Calculations on the reaction Mo(PhEt)2 → Mo(PhEt)* + PhEt* (Mo(PhEt)2 = bis(ethylbenzene)molybdenum) at a full inhibitor layer of pyridine (bound by pyridine → C5H4N* + ½ H2; 4.5 per nm²), less one molecule per cell, on clean TiN(100) surface (in-plane cell area 1.78 nm²) with optB88-vdW//r2SCAN+rVV10 (remark: not checked against measurements; a structure isn't fully relaxed; from a constrained structure, not a true saddle) yield an apparent activation energy relative to the separated reactants of 4.41 eV and a shift of the transition-state energy by the inhibitor, inhibited less uninhibited surface, each at its best site of 4.57 eV.

With r2SCAN meta-GGA, we obtain for HfO2 in the polar orthorhombic Pca2_1 structure with Gd replacing 12.5% and Ce replacing 6.25% of the cations, charge-balanced by vacancies on 3.12% of the O sites (stress-free, Hf26Gd4Ce2O62 SQS supercell, one configuration) (remark: not checked against measurements; the polar phase is strongly distorted) an a of 5.252 angstrom, a unit-cell parameter b of 5.132 angstrom and a unit-cell edge c of 5.143 angstrom.

With HSE06+rVV10 on r2SCAN+rVV10 geometries, we obtain for one Cr atom on free-standing monolayer 1H-MoSe2 with two neighbouring empty Se columns (remark: the same calculation in r2SCAN+rVV10 missed its lab check) an E_bind at the most favourable binding site, free-atom reference, positive when bound of 3.11 eV, an energy of the transition state for crossing the sheet, with the free atom as zero of -2.63 eV, an energy relative to an adatom on the pristine sheet at its deepest site of -2.08 eV and a relative energy of the pass-through transition state (zero: adatom on pristine sheet) of -1.60 eV.

With HSE06 hybrid DFT, we obtain for a-InGaZnO (In:Ga:Zn = 1:3:2) with one O atom replaced by N (in place of an O atom that had three Ga nearest neighbors at 1.85, 1.87 and 1.89 Å) (remark: a learned potential made the glass; not checked against measurements, and a related check on crystals missed; a single hole may be bound too weakly; one site in one model) an Ec − ε(0/+1) of 1.37 eV, an Ec − ε(-1/0) of 1.40 eV, an ε(0/+1) − Ev of 1.36 eV and an ε(-1/0) − Ev of 1.32 eV.

With r2SCAN+rVV10//rev-vdW-DF2, we obtain for the reaction Ta(N(CH3)2)3* → Ta(N(CH3)2)2* + N(CH3)2* on Al-terminated Al3Ta(110) (remark: the same calculation in rev-vdW-DF2 missed its lab check) a barrier height from the adsorbed reactant to the transition state of 1.11 eV.

Calculations on a Ga atom (bonded to 4 O; 3.88 Å from the defect) at interstitial H (charge -1; as a hydroxyl; nearest metals Ga at 2.2 Å, Ga at 2.7 Å, Ga at 3.0 Å, Ga at 3.2 Å and Ga at 3.3 Å) in Ga2O3 in the amorphous phase with HSE06 on r2SCAN geometries (remark: such values missed their lab check; a learned potential made the glass; metals trap two of the electrons, and in HSE06 such forms are almost never as stable as charge +1; includes a lasting rearrangement of the glass) yield a ⁷¹Ga quadrupole coupling C_Q (eQV_zz/h) of 14.8 MHz.

Calculations on a C atom (bonded to 3 H and N; C-N 1.45 Å; one of 3 alike) of intact adsorbed Al(NMe2)3 on Ru(0001) with one hcp-bound O atom per four top-layer Ru atoms (2×2 periodicity) (coverage 0.99 × 10¹⁴ cm⁻²) with r2SCAN+rVV10 yield a shortest C–H bond length of 1.09 angstrom, a length of the longest carbon–hydrogen bond of 1.10 angstrom and a z − z(top heavy atom of the adsorbate-free surface) of 2.8 angstrom.

With r2SCAN+rVV10, we obtain for a top Sc atom (originally bonded to 5 O) carrying 1 hfac (the surface has 1 H on its O atoms) on clean (111) surface of bixbyite Sc2O3 (1.67 nm² slab cell) (remark: a state may be metastable) an atoms-in-molecules (AIM) Bader charge of Sc of 2.11 e, a net Bader charge of all ligands of -0.91 e, a displacement of the Sc atom toward the vacuum of 0.07 angstrom, a shortest Sc-surface bond distance, d_min of 2.03 angstrom and a number of unbroken bonds between the Sc atom and the surface of 5.

With HSE06//r2SCAN+rVV10, we obtain for initially unmodified, bare monoclinic ZrO2(-111) in which 10.5 O per square nanometre have each given way to 2 F (1.33 nm² slab cell) (remark: a rebuilt layer, which a real surface needn't reach) a change in the vacuum level from the unmodified surface, with potentials aligned deep in the slab of 2.18 eV.

With r2SCAN+rVV10, we obtain for a free-standing (001) film of 2 cation layers cut from polar orthorhombic (Pca21) HfO2 (polar axis c, with 2 H2O taken up on each face per 26 Å² cell, faces named by its polarization as cut) (remark: not checked against measurements; the film left that phase as it relaxed, and what it became depends on the search) a relative change in interlayer spacing from the bulk value for cation layers 1 and 2 (layer 1 at the positive face of the polarisation) of 7.9 %.

With DFT-LDA, we obtain for the anatase polymorph of TiO2 with substitution of 2 Ti by Ga and 2 O by Cl in every 8 formula units (most stable ordering identified (P21), optimized at zero stress, undistorted anatase axes labeled so that a ≤ b, single-domain state at 0 K and fixed strain) (remark: the same calculation in r2SCAN+rVV10 missed its lab check; the anatase cell is probably only metastable) a b-axis large-signal dielectric constant κ for a ±1 MV/cm field swing of 29.0, an induced polarization along b at 1 MV/cm (stiffer sense) of 2.47 μC/cm2, a b-axis energy storage density (ESD) at 1 MV/cm in the stiffer sense of 1.23 J/cm³, a field-induced polarization at 1 MV/cm along b in the softer sense of 2.49 μC/cm2 and a dielectric energy density at 1 MV/cm applied in the more easily polarised sense of the b axis of 1.24 J/cm³.

With ωB97M-V/SMD//B3LYP-D4, we obtain for the aqueous cleavage of the Si-Si bond of SiH-Si under the dimer of a nine-atom cage cut from Si(100) and capped with H (a cluster model of silicon) by water (3 further explicit waters, in pure water, an alternative to the lowest path found, associative path) (remark: this method missed its lab check; the vibrations don't confirm a saddle) an activation free energy at 25 °C (largest rise from the reactants or any earlier minimum) of 132.0 kJ mol⁻¹.

Calculations on a Zn atom (neighbours O at 1.90, 1.96, 2.00 and 2.22 Å; nearest metal Zn at 3.02 Å; 2.61 Å from the defect) at interstitial H (charge 0; as H on metal; nearest metals Ga at 1.8 Å, Zn at 2.6 Å, Zn at 2.7 Å, Ga at 2.7 Å and In at 3.1 Å) in In-Ga-Zn oxide (amorphous, 5:1:6 metal atomic ratio) with r2SCAN meta-GGA (remark: a learned potential made the glass; this form is never the stable one in HSE06) yield an atomic s spin population ρs in the PAW sphere of -0.003 electrons, a p component of the local spin magnetization in the PAW sphere of -0.003 electrons and a local d spin magnetization in the PAW sphere of 0.001 electrons.

With PBEsol on r2SCAN+rVV10 geometries, we obtain for perovskite-type SrTiO3 co-doped on the Ti sublattice with 1 Ga and 1 Ta per 4 formula units (most stable configuration found, fully relaxed, P4 symmetry, pseudocubic a ≤ b ≤ c) (remark: this method missed its lab check) an electronic dielectric constant along a of 5.33, a high-frequency dielectric constant along b of 5.33 and a high-frequency relative permittivity parallel to the c axis of 5.37.

With HSE06 (relaxed in HSE06), we obtain for O-vacancy defect in low-density a-InGaZnO4 (4.75 g cm⁻³) (remark: a learned potential made the glass; not checked against measurements) a sample-to-sample standard deviation of the long-range migration barrier out of the deepest site, charge state +2 of 0.13 eV.

Calculations on an O vacancy near the interface of orthorhombic Hf0.5Zr0.5O2(100) on amorphous SiO2 (5.9 Å into the orthorhombic Hf0.5Zr0.5O2 from interface 1, at a site bonded to 1 Hf + 2 Zr) with HSE06 hybrid DFT (remark: one site in one model) yield a total spin moment in charge state 0 of 0.00 μ_B and a minimum Hf-Zr distance across the vacancy (q = 0) of 3.43 angstrom.